DFT results

When the (100) facet of tetragonal PbClI [No. 129] (7.1 Å slab) is calculated with HSE06, the computed energy gap is 3.29 eV. We ran LDA on a free-standing 2D crystal of monoclinic HfZrSe3Te [No. 12] (3L) and found that its computed energy gap is 0.00 eV. We ran HSE06 on the (010) facet of monoclinic GaAl2PSb2 [No. 8] (6.3 Å slab) and found that its computed energy gap is 0.69 eV. In the lab, bulk Pt (Fm-3m) shows a band gap of 0 eV (a metal, no gap). We ran TM on the (001) facet of fcc platinum (9.8 Å slab) and found that its computed energy gap is 0.00 eV. We ran r²SCAN on the (110) facet of orthorhombic BaIrIn2 [No. 63] (8.2 Å slab) and found that its computed energy gap is 0.00 eV. We ran HSE06 on the (110) surface of SrLa2 [I4/mmm] (5.3 Å film) and found that its computed energy gap is 0.00 eV. We ran HSE06 on the (100) facet of tetragonal Y4CSn2 [No. 139] (9.5 Å slab) and found that its computed energy gap is 0.00 eV. We ran HSE06 on scheelite-type KTcO4 [I41/a] and found that its computed energy gap is 4.77 eV. When the (001) facet of orthorhombic thallium nickelate (TlNiO3) [No. 62] (7.8 Å slab) is calculated with HISS (remark: doubtful), the computed energy gap is 1.15 eV. We ran r2SCAN+rVV10 on the (100) facet of orthorhombic Ba2IrO3 [No. 71] (7.7 Å slab) and found that its computed energy gap is 0.00 eV. When Lu4C3 [I-43d] is calculated with GGA-PBEsol, the computed energy gap is 0.36 eV. When the (001) facet of tetragonal CaMn4Ge6 [No. 121] (13.1 Å slab) is calculated with HSE06, the computed energy gap is 0.00 eV. When tetragonal In2B2PAs3 [No. 115] is calculated with HSEsol, the computed energy gap is 0.54 eV. We ran HSE06+D3(BJ) on monoclinic SiGe3S4 [No. 8] and found that its computed energy gap is 0.60 eV. When monoclinic MgCdZn2Se4 [No. 8] is calculated with GW (G0W0@PBEsol), the computed energy gap is 1.93 eV. When hexagonal Zr6PdTe2 [No. 189] is calculated with HISS, the computed energy gap is 0.00 eV. We ran v2-sregTM on tetragonal LiInMn4Rh6 [No. 139] and found that its computed energy gap is 0.00 eV. When the (110) facet of cubic lutetium polonide (LuPo) [No. 225] (8.7 Å slab) is calculated with HSE06, the computed energy gap is 0.00 eV. We ran MS-PBEl on rhombohedral Zr3TiS8 [No. 166] and found that its computed energy gap is 0.87 eV. When the (100) facet of orthorhombic Bi2S2Se [No. 71] (12.2 Å slab) is calculated with rMS-RPBEl (remark: doubtful: the cells may differ in a second way, such as a distortion that only some of them made, so their differences needn't come from the stated change), the computed energy gap is 1.48 eV. We ran GGA-PBEsol on a film, in (001) orientation, of Ca4PtAu (≈11-Å-thick layer with the outermost Ca substituted by Eu, indices in the ordered crystal's lattice basis) and found that its computed energy gap is 0.00 eV. We ran N12-SX on hexagonal SrLaIn [No. 194] and found that its computed energy gap is 0.00 eV. When tetragonal V3Ru4Ni [No. 139] is calculated with HSE06, the computed energy gap is 0.00 eV. When the (100) facet of orthorhombic Ba2MgP2 [No. 36] (8.9 Å slab) is calculated with HISS, the computed energy gap is 1.35 eV. When the (11-20) facet of rhombohedral NaAcPo2 [No. 166] (12.0 Å slab) is calculated with HSEsol, the computed energy gap is 1.62 eV. We ran rev-vdW-DF2 on the (100) facet of tetragonal FePdP [No. 129] (10.8 Å slab) and found that its computed energy gap is 0.00 eV. We ran GGA-PBEsol on the (100) facet of orthorhombic VPd [No. 62] (13.8 Å slab) (remark: doubtful) and found that its computed energy gap is 0.00 eV. When a (10-10) film of MgScCu2 (about 11 Å thick (on the ordered crystal's own axes), with Ag for the outermost Cu) is calculated with HISS+SOC, the computed energy gap is 0.00 eV. When cubic PbF3 [No. 225] is calculated with MGGAC, the computed energy gap is 2.80 eV. We ran GGA-PBEsol on the (110) surface of HfPd5In4 [P4/mmm] (4.7 Å film) and found that its computed energy gap is 0.00 eV. We ran BLYP on the (0001) surface of RhCu2 [P-3m1] (6.3 Å film) and found that its computed energy gap is 0.00 eV. In experiments on bulk Fe3Al (Fm-3m), the band gap is 0 eV (metallic, no gap). We ran HISS on the (100) facet of tetragonal triiron aluminide (Fe3Al) [No. 139] (10.0 Å slab) and found that its computed energy gap is 0.00 eV.